| Crystal | Symmetry | Functional | Mean local plus induced spin moment per Ni atom [μB] |
|---|---|---|---|
| RbTlNiBr₄ | No. 11 | r2SCAN+U+rVV10 | 2 |